Q: What does r2SCAN give for hexagonal HgBiO2 [P63/mmc]?
A: The density of states N(E) averaged over approximately EF ± 0.2 eV is 0.541 states/eV per atom.

Q: What does PBE0 give for NiAs-type manganese selenide (biaxially strained by +1% in the (0001) plane)?
A: The magnetization M is 0.00 μB/atom.

Q: What does PBE give for orthorhombic FePtPdNi [Pmm2]?
A: The magnetization M is 1.15 μB/atom.

Q: What does HSE06 give for SbBP2 [P3m1] (on the lattice of AlBP2)?
A: The calculated electronic band gap is 0.00 eV.

Q: What does SCAN give for orthorhombic V2HfMoS8 [Cmmm] (remark: doubtful: it includes the strain energy of another functional's geometry)?
A: The formation energy per atom is -0.99 eV per atom.

Q: What does PBE give for monoclinic Mn4Co4Si3Sn [Pm]?
A: The magnetization M is 1.20 μB/atom.

Q: What does PBE give for tetragonal SnCdS2 [P4/mmm] (remark: without LO-TO splitting)?
A: The highest optical phonon frequency at Γ is 184 1/cm.

Task: estimate the rigid-ion Morse (force field) result for trigonal ordered Mg0.5Zn0.5O [P3m1] (P3m1 configuration, 50% heteroatomic pairs).
Answer: cell volume per atom 11.8 Å³ per atom

Task: estimate the PBE result for rhombohedral Nd2Co5Zn2 [R-3m] (remark: 4f levels left out).
Answer: calculated band gap on the k-point mesh, which may exceed the true gap (0 if below 0.1 eV) 0.00 eV

Task: estimate the LDA result for CrSb2 [Fdd2] (+3% biaxial strain in the (010) plane, other dimensions held).
Answer: density of states N(E) averaged over approximately EF ± 0.4 eV 0.374 states/eV per atom and largest on-site spin moment 3.261 μ_B
Experimentally, unstrained CrSb2 (marcasite/loellingite type, Pnnm) has an ordered moment of 1.94 μB (for Cr, 4 K, neutron diffraction).

Task: estimate the r2SCAN result for Sn2Si4CGe5 [P1] (+4.5% shear strain between [001] and [010]).
Answer: strain energy 7.643 meV atom⁻¹ and σ_shear 2.570 GPa

Q: What does PET-OMat-S (machine-learned potential) give for orthorhombic ordered InP0.5Sb0.5 [C222]?
A: The modulus of rigidity (Hill average) is 22.27 GPa, the E_VRH is 58.83 GPa, the Poisson's ratio from the Hill-averaged bulk and shear moduli is 0.321, the aggregate compressional wave velocity VP is 3.625 km/s, the transverse acoustic velocity vT in polycrystalline form is 1.863 km/s and the Debye temperature derived from elastic moduli is 213.2 K.

Task: estimate the r2SCAN+rVV10 result for orthorhombic CoGeH3 [Cmcm] (P = 4 GPa).
Answer: density of states N(E) averaged over approximately EF ± 0.2 eV 0.309 states/eV per atom

Q: What does TPSS give for rhombohedral AgNbP2 [R-3m]?
A: The density of states N(E) averaged over approximately EF ± 0.2 eV is 0.363 states/eV per atom and the mean carrier speed at the Fermi energy is 3.571 10⁵ m/s.

Task: estimate the PBE result for hexagonal Ag3Bi [P-6m2].
Answer: density of states N(E) averaged over approximately EF ± 0.2 eV 0.365 states/eV per atom and mean carrier speed at the Fermi energy 8.894 10⁵ m/s

Q: What does r2SCAN give for rhombohedral TaMo3N4 [R-3m] (P = 1.5 GPa)?
A: The unit-cell parameter a is 3.068 Å, the unit cell dimension c is 30.10 Å, the volumetric mass density is 10.65 g/cc, the mean NN distance is 2.160 Å and the mean Mo-site bond distance (CN = 6) is 2.182 Å.